First-principles data

When Zr4C3N (space group Pm-3m, cubic) is calculated with PBEsol, the formation energy per atom is -1.23 eV per atom. We ran PET-MAD-S 1.6 (machine-learned potential) on cubic Rb2GeF6 (space group Fm-3m) and found that its formation energy per atom is -3.02 eV per atom. When In2IrLi (space group Fm-3m, cubic) is calculated with PET-OMAD-S (machine-learned potential), the formation energy per atom is -0.32 eV per atom. We ran PBE on Cu2AgTi (space group I-4m2, tetragonal) and found that its formation energy per atom is 0.06 eV per atom. We ran PET-OMat-S (machine-learned potential) on HfZr2C (space group P63/mmc, hexagonal) and found that its formation energy per atom is -0.46 eV per atom. We ran PBEsol on TiHfC2 (space group I41/amd) and found that its formation energy per atom is -0.91 eV per atom. We ran PET-OMAD-S (machine-learned potential) on AuCu3-type Tl3La and found that its formation energy per atom is -0.34 eV per atom. Experimentally, it has a formation enthalpy of -181 kJ/mol, or -0.468 eV/atom (AuCu3 type, 298 K, calorimetry). We ran r2SCAN on SnSi7 (space group P-43m, cubic) (remark: doubtful: it includes the strain energy of another functional's geometry) and found that its formation energy per atom is 0.09 eV per atom. When CdSnS2 (space group P-6m2) is calculated with PET-MAD-S 1.6 (machine-learned potential), the formation energy per atom is -0.47 eV per atom. We ran r2SCAN on GaAlCdS4 (space group I-4, tetragonal) (remark: doubtful: it includes the strain energy of another functional's geometry) and found that its formation energy per atom is -1.02 eV per atom. We ran PBEsol on Ru2Mg (space group Fd-3m, cubic) and found that its formation energy per atom is 0.23 eV per atom. We ran revPBE on AlBaGeH (space group P3m1, trigonal) and found that its formation energy per atom is -0.58 eV per atom.